Calculated properties

[r2SCAN meta-GGA] Ca3Hg2 in P4/mbm, on the lattice of Sr3Hg2 (remark: doubtful): mean density of states in a window of roughly ±0.2 eV centred on EF = 0.840 states/eV per atom
[PET-OMat-S (machine-learned potential)] triclinic Ga6As3PSb2 in P1, +3% (001) biaxial strain: volume = 26.4 Å3/atom
[DFT (PBEsol)] orthorhombic Li8SiGeO8 in Amm2, ε_[010] = +1.6%, uniaxial: directionally averaged hole effective mass (harmonic mean) = 2.633 m_0, strain-induced change in total energy = 0.899 meV per atom, uniaxial stress (tension positive) = 2.285 GPa
[MACE-MPA-0 (machine-learned potential)] tetragonal Co10B4CTe in I422 (remark: without LO-TO splitting): ω_max(Γ) = 555 1/cm
[EAM (force field)] rhombohedral Ni3Pd in R-3m: volume = 12.1 Å3/atom
[DFT (PBEsol)] monoclinic In7P4As2Sb in Cm: heat of formation = -0.17 eV/atom
[DFT (PBEsol)] rhombohedral Si7C4Ge3 in R3m (remark: doubtful: it includes the strain energy of another functional's geometry): heat of formation = 0.30 eV/atom
[SevenNet-0+D3(BJ) (machine-learned potential)] trigonal Bi5AsSe3Te3 in P3m1 (remark: without LO-TO splitting): ω_max(Γ) = 170 1/cm
[r2SCAN meta-GGA] Heusler LuCu2In: mean density of states in a window of roughly ±0.2 eV centred on EF = 0.302 states/eV per atom, average vF = 7.601 10⁵ m/s
[DFT (PBE)] orthorhombic SnSi3C2Ge2 in Pmm2, +2.4% biaxial strain in (100), no Poisson relaxation: mean density of states in a window of roughly ±0.2 eV centred on EF = 0.231 states/eV per atom
[DFT-LDA] rhombohedral InAlAsSb in R3m, cell parameters taken from InGaAsSb: bulk modulus K = 59 GPa
[PET-OMat-S (machine-learned potential)] Co7Ge2Si2 in P3m1, +1% biaxial strain in the (10-10) plane: strain-induced change in total energy = 1.676 meV per atom, average in-plane stress (tensile positive) = 2.251 GPa